Simulation summary

transition-state theory with Eckart tunneling on r²SCAN-D4//ωB97X-D3(BJ) run on gas-phase reaction TaCl₅ + HI → TaCl₄I + HCl (remark: the same calculation in ωB97M-V missed its lab check on rates) finished: log10 rate constant (cm3 molecule-1 s-1, 100 °C, high-P limit) = -16.0, log10 rate constant (cm3 molecule-1 s-1, 200 °C, high-P limit) = -15.4, log10 rate constant (cm3 molecule-1 s-1, 300 °C, high-P limit) = -14.9, log10 rate constant (cm3 molecule-1 s-1, 400 °C, high-P limit) = -14.6
transition-state theory with Eckart tunneling on ωB97M-V//ωB97X-D3(BJ) run on gas-phase oxidative addition Rh(C2H4)(acac) + CH3CH2I → Rh(C2H4)(C2H5)(acac)I, acac: acetylacetonate (remark: this method missed its lab check on rates; overstated, as the saddle lies below the reactants; may be far slower at low pressure; backside and radical paths weren't searched) finished: log10 rate constant (cm3 molecule-1 s-1, 100 °C, high-P limit) = -13.5, log10 rate constant (cm3 molecule-1 s-1, 200 °C, high-P limit) = -14.0, log10 rate constant (cm3 molecule-1 s-1, 300 °C, high-P limit) = -14.3, log10 rate constant (cm3 molecule-1 s-1, 400 °C, high-P limit) = -14.4
transition-state theory with Eckart tunneling on PW6B95-D3(BJ)//ωB97X-D3(BJ) run on gas-phase reaction RuO4 + cyclo[NHSiH2NHSiH2] → RuO3(cyclo[NSiH2NHSiH2])(OH), second reactant: a molecular model of a silazane ring of two Si; surface modeled: silicon nitride (remark: not checked against measurements; a structure keeps a stray imaginary mode; spin-contaminated) finished: log10 rate constant (cm3 molecule-1 s-1, 100 °C, high-P limit) = -32.2, log10 rate constant (cm3 molecule-1 s-1, 200 °C, high-P limit) = -28.4, log10 rate constant (cm3 molecule-1 s-1, 300 °C, high-P limit) = -25.9, log10 rate constant (cm3 molecule-1 s-1, 400 °C, high-P limit) = -24.1
transition-state theory with Eckart tunneling on PW6B95-D3(BJ)//ωB97X-D3(BJ) run on gas-phase metathesis of TaCl₅ with SiH₃N(CH₃)₂ to form Ta(N(CH₃)₂)Cl₄ and SiH₃Cl (remark: not checked against measurements) finished: log10 rate constant (cm3 molecule-1 s-1, 100 °C, high-P limit) = -17.6, log10 rate constant (cm3 molecule-1 s-1, 200 °C, high-P limit) = -17.3, log10 rate constant (cm3 molecule-1 s-1, 300 °C, high-P limit) = -17.0, log10 rate constant (cm3 molecule-1 s-1, 400 °C, high-P limit) = -16.8
transition-state theory with Eckart tunneling on PW6B95-D3(BJ)//ωB97X-D3(BJ) run on gas-phase reaction HfF₄ + HCOOH → Hf(HCOO)F₃ + HF (remark: the same calculation in ωB97M-V missed its lab check on rates; overstated, as the saddle lies below the reactants) finished: log10 rate constant (cm3 molecule-1 s-1, 100 °C, high-P limit) = -12.9, log10 rate constant (cm3 molecule-1 s-1, 200 °C, high-P limit) = -13.2, log10 rate constant (cm3 molecule-1 s-1, 300 °C, high-P limit) = -13.3, log10 rate constant (cm3 molecule-1 s-1, 400 °C, high-P limit) = -13.3
transition-state theory with Eckart tunneling on PW6B95-D3(BJ)//ωB97X-D3(BJ) run on the gas-phase abstraction Ru(chd)(CO)3 + OH → Ru(cyclo[CH2CHCHCHCHCH])(CO)3 + H2O, chd: 1,3-cyclohexadiene (remark: not checked against measurements; overstated, as the saddle lies below the reactants) finished: log10 rate constant (cm3 molecule-1 s-1, 100 °C, high-P limit) = -10.8, log10 rate constant (cm3 molecule-1 s-1, 200 °C, high-P limit) = -11.2, log10 rate constant (cm3 molecule-1 s-1, 300 °C, high-P limit) = -11.4, log10 rate constant (cm3 molecule-1 s-1, 400 °C, high-P limit) = -11.5
transition-state theory with Eckart tunneling on r²SCAN-D4//ωB97X-D3(BJ) (ωB97X-V for some structures) run on the gas-phase reaction MoOF4 + cyclo[CH2SiH2CH2SiH2] → MoO(CH2SiH2CH2SiH2F)F3, second reactant: a molecular model of a carbosilane ring of two Si; surface modeled: a low-k organosilicate (remark: not checked against measurements) finished: log10 rate constant (cm3 molecule-1 s-1, 100 °C, high-P limit) = -27.4, log10 rate constant (cm3 molecule-1 s-1, 200 °C, high-P limit) = -24.7, log10 rate constant (cm3 molecule-1 s-1, 300 °C, high-P limit) = -22.8, log10 rate constant (cm3 molecule-1 s-1, 400 °C, high-P limit) = -21.5
transition-state theory with Eckart tunneling on PBE0-D3(BJ)//ωB97X-D3(BJ) run on gas-phase silylation Pt(CH3)2(cod) + SiH4 → Pt(SiH3)(CH3)(cod) + CH4, cod: 1,5-cyclooctadiene (remark: not checked against measurements) finished: log10 rate constant (cm3 molecule-1 s-1, 100 °C, high-P limit) = -22.9, log10 rate constant (cm3 molecule-1 s-1, 200 °C, high-P limit) = -21.1, log10 rate constant (cm3 molecule-1 s-1, 300 °C, high-P limit) = -19.8, log10 rate constant (cm3 molecule-1 s-1, 400 °C, high-P limit) = -18.9